Calculated properties

| crystal | symmetry | case | functional | result |
|---|---|---|---|---|
| ZrScPd4Zn6 | I4mm | - | AM05 | calculated bandgap energy 0.00 eV |
| HfZr2Ag | P4/mmm | - | DFT-PBEsol | intrinsic resistivity at 300 K 32.9 μΩ-cm |
| Mg4Bi2AsPO12 | Amm2 | - | DFT-PBEsol | formation energy -2.14 eV atom⁻¹ |
| Ti4CP2N | P-3m1 | - | DFT-r2SCAN | e-ph resistivity at 300 K (I ∥ ab) 25.15 μΩ-cm; phonon-limited resistivity along the c axis at 300 K 36.98 μΩ-cm; electron-phonon mass enhancement parameter λ 0.348; mean free path of electrons at 300 K 5.718 nm |
| Mg2Au2AlGa | P-4m2 | - | optB88-vdW | electronic density of states near the Fermi level (within about 0.4 eV) 0.388 states/eV per atom; energy relative to the composition-weighted average of MgAuGa and MgAuAl in their F-43m forms -2.115 meV/atom |
| RhNiCuSi | F-43m | - | DFT (LDA) | calculated bandgap energy 0.00 eV |
| MgCdV2O7 | C2 | - | SCAN+rVV10 | energy relative to the composition-weighted average of Cd2V2O7 and Mg2V2O7 in their C2/m forms 0.563 meV/atom |
| SrPdAl3 | I4mm | +2.25% shear strain between [001] and [110] | DFT-PBEsol | lowest ω_opt(Γ) (< 0 if imaginary) 102.4 1/cm |